Calculated properties

TiN(100) (bare) versus OH-terminated a-Al2O3 at 7.2 per nm², initial uptake of bis(tert-butylimido)bis(dimethylamido)molybdenum after the inhibitor pyridine (100 Pa; a full layer wherever it stays), precursor partial pressure 10 Pa / transition-state theory on optB88-vdW//r2SCAN+rVV10 (no better than guessing on published processes) (remark: r2SCAN+rVV10 missed its lab check on sticking probabilities; first steps on ideal surfaces, not a film's selectivity; one patch of a glass that a learned potential made; the slab has a lower form; this approach missed its lab check on selectivity; uptake on TiN(100) may be too low) / log₁₀ of the uptake-rate ratio of TiN(100) to Al2O3 at 150 °C -50.0 / log₁₀ of the uptake-rate ratio of TiN(100) to Al2O3 at 250 °C -42.6 / log₁₀ of the uptake-rate ratio of TiN(100) to Al2O3 at 350 °C -37.3